| compound | symmetry | case | functional | calculated VBM–CBM gap [eV] |
|---|---|---|---|---|
| Ba3As2N | P-62m | - | B3PW91 | 1.35 |
| CuCN2 | #166 | uniaxially strained by -4.5% along [0001] | r2SCAN+D3(BJ) | 0.00 |